Calculations on O3 adsorbed on α-cristobalite SiO2(101) with 2.4 OSiMe3 and 2.4 OH per nm² (coverage 0.61 per nm², reacted: CH3O3 (with CH3 from the surface, on Si), 1 O-O bond opened and 1 O-O bond formed) with r2SCAN+rVV10 (remark: not checked against measurements; one of several forms of this termination; other products may be lower) yield a reaction energy for chemisorption from the gas, with reaction at the surface (negative = exothermic) of -3.06 eV.

Calculations on the reaction [C4H9O3P]H* + MoO2Cl2 → [C4H9O3P]MoOCl2(OH)* at a full inhibitor layer of butylphosphonic acid (bound by BuPO3H2 → PC4H10O3* + ½ H2; 5.9 per nm²) on clean molybdenum (110) surface (1.54 nm² periodic slab, gas held at 10 Pa) with transition-state theory on optB88-vdW//r2SCAN+rVV10 (remark: not checked against measurements; a higher saddle may lie on the way; the adsorbed precursor is ionized, so this holds only at about one per cell; with estimated vibrations) yield a log10(net TOF / s⁻¹) at 250 °C, without competing reactions of -23.3, a log10(net TOF / s⁻¹) at 400 °C, without competing reactions of -18.4 and a log10(net TOF / s⁻¹) at 550 °C, without competing reactions of -15.2.

Calculations on the gas-phase dissociation SiCl3(Me-amd) → SiCl2(Me-amd) + Cl (Me-amd: N,N'-dimethylacetamidinato) with B2GP-PLYP-D3(BJ)//ωB97X-D3(BJ) (remark: not checked against measurements) yield a 0 K bond dissociation energy of 4.58 eV.

With PBE0-D3(BJ)//ωB97X-D3(BJ), we obtain for the gas-phase addition MoO2Cl2 + BCl3 → MoO(BCl2O)Cl3 (remark: not checked against measurements; part of the path wasn't followed, so the barrier may be higher) a ΔH‡(298 K) from separated reactants on the singlet surface of -4.5 kJ/mol.

With r2SCAN+rVV10//rev-vdW-DF2, we obtain for the SiCl(CH3)3/Co(0001) adsorption system (remark: the same calculation in rev-vdW-DF2 missed its lab check) a surface binding energy of the adsorbate, Eb (negative if bound) of -0.66 eV and a formation energy w.r.t. CH4(g) + SiH4(g) + HCl(g) + H2(g) of -1.00 eV.

Calculations on S-for-Ru substitution at the CSL interface of RuAl(110) and WC-type TaN(0001) (Ta-terminated) (areal solute density 1/1.51 nm⁻², commensurate 6:10 surface cells, θ = 24.7°, ε(TaN) = 1.6%, -0.5%) with PBEsol (remark: not checked against measurements; an idealized interface, with no sites tried inside the TaN; the solute relaxes over 1 Å off that site) yield a lowest segregation energy, referenced to a substitutional site in bulk RuAl (negative values favour segregation) of -1.46 eV.

With r2SCAN with semicore states, we obtain for a Zn atom (bonded to 4 O at 1.93 to 2.09 Å) in amorphous In-Ga-Zn-O (In:Ga:Zn = 1:3:6) (melt-quench model no. 2, without defects) (remark: such values missed their lab check; a learned potential made the glass) a ⁶⁷Zn quadrupole coupling constant (C_Q) of 24.7 MHz.

Calculations on N on O's site next to a vacancy of La in hexagonal La2O3 (P-3m1) (charge +1, spin 1/2, on the O site with 4 La at a mean 2.39 Å, about C1 symmetry, nucleus: O with 1 N at 1.36 Å and 3 La at 2.59 to 2.67 Å, 1.36 Å from the atom with the most spin) with r2SCAN on HSE06 geometries (remark: in a test radical the isotropic part was over 25% off the all-electron value) yield a ¹⁷O hyperfine coupling (Axx + Ayy + Azz)/3 of -27.3 MHz and a ¹⁷O anisotropic hfi parameter (A∥ − a)/2 of -28.7 MHz.

Calculations on Ge-O bond breaking by F⁻(aq) in GeO2 modeled as a GeF3-OGe(OH)3 cluster (1 M etchant, 3 more waters treated explicitly, associative channel) with ωB97M-V/SMD//B3LYP-D4 (remark: this method missed its lab check) yield a Gibbs free energy of the reactant complex relative to the separated reactants at 25 °C of 15.3 kJ/mol, a free-energy difference at 25 °C (first intermediate, an adduct, minus separated reactants) of -66.4 kJ/mol, a ΔG_TS2 relative to the free reactants (Ge-O bond forming, T = 25 °C) of -59.2 kJ/mol, a relative Gibbs energy of the adduct INT2 (25 °C, separated reactants as zero) of -89.6 kJ/mol, a Gibbs free energy of TS3 (3 H transfers) relative to the separated reactants at 25 °C of -55.2 kJ/mol and a G(INT3, adduct) − G(separated reactants) at 25 °C of -73.8 kJ/mol.

With LAK on r2SCAN geometries, we obtain for a Zn atom (bonded to 4 O at 1.92 to 2.06 Å) in amorphous In-Ga-Zn-O (In:Ga:Zn = 10:1:1) (melt-quench model no. 2, without defects) (remark: such values missed their lab check; a learned potential made the glass) a ⁶⁷Zn quadrupole coupling constant (C_Q) of 21.2 MHz.

Calculations on the point defect In(C) in diamond (C) (most stable configuration of each charge state) with DD-r2SCAN yield a (+/0) level relative to the valence band maximum of 0.87 eV, a rate of change with pressure of ET − EV for the (+1/0) level of 2 meV/GPa and a pressure coefficient of EC − ε(+1/0) of 4 meV/GPa.

With ωB97M-V//r2SCAN+rVV10, we obtain for the reaction H2(g) + CH3* → H* + CH4(g) (exchange with a surface group; the molecule's H atom bonds to the surface group's C atom, and the rest of the molecule stays on the surface) at a surface Ga atom on otherwise clean GaN(11-20) (a neighbouring N bears H, 1.14 nm² cell) (remark: not checked against measurements; a state may be no true minimum) an energy of adsorption before reaction, with negative values for bound states of -0.16 eV.

Calculations on the intrinsic Frank partial in cubic CdTe (F-43m) (b = 1/3⟨111⟩, ξ = ⟨110⟩, SF plane (111), best core geometry from the search, dipole configuration under periodic boundary conditions, core spacing 22 Å) with HSE06 on r2SCAN geometries (remark: this method missed its lab check) yield a topmost filled level over both cores, measured from the top of the bulk valence band, at a bulk gap of 1.52 eV of 0.86 eV and a lowest unoccupied level relative to the bulk VBM (over both cores, bulk band gap 1.52 eV) of 1.51 eV.

Calculations on gaseous AlCl2(OSiH3) (name: dichloro(siloxo)aluminium) with ωB97M-V without VV10//ωB97X-D3(BJ) (remark: not checked against measurements) yield a mean electronic polarisability at zero frequency of 11.6 Å3.

Calculations on an O atom (bonded to Mo, and to Ti of the surface; accepting an H bond from O) of intact adsorbed MoOCl4 on fully oxygen-covered TiN(111), with the O adatoms extending the N sublattice and a third of them carrying H (coverage 1.08 × 10¹⁴ cm⁻²) with r2SCAN+rVV10 (remark: an idealized termination; a bond of the surface opens) yield an interatomic distance between bonded O and Mo atoms of 1.87 Å, an O–Ti bond length to the surface of 1.91 Å, an acceptor···H separation in the H bond accepted from O–H of 1.61 Å and a height above the topmost non-hydrogen atom of the adsorbate-free surface of 2.0 Å.

With scalar-relativistic r2SCAN, we obtain for an isolated neutral Mg–Si atom pair (lowest of the calculated electronic states) a highest occupied orbital eigenvalue εH at 0.1 Å of -2.53 eV, a highest occupied orbital eigenvalue εH at 0.125 Å of -1.68 eV, a highest occupied orbital eigenvalue εH at 0.15 Å of -1.36 eV, a highest occupied orbital eigenvalue εH at 0.2 Å of -4.07 eV, a highest occupied orbital eigenvalue εH at 0.25 Å of -4.57 eV and a highest occupied orbital eigenvalue εH at 0.3 Å of -4.99 eV.